Simulation summary

Compound  Symmetry  Case  Theory  Remark  Zr-91 spin-dipolar hyperfine constant A$_{dip}$ (A∥ = A$_{iso}$ + 2A_dip) [MHz]
monoclinic ZrO$_2$  P2$_1$/c, no. 14  point defect Cl$_\text{O}$, charge 0, spin 1/2, on the O site with 3 Zr at a mean 2.09 Å, about C1 symmetry, nucleus: Zr with 7 O at 2.03 to 2.32 Å, 4.02 Å from the atom with the most spin  hybrid DFT (HSE06)  hardly checked against measurements for such a metal; the orbital term is left out, and may be large; the isotropic part lacks core polarization  0.80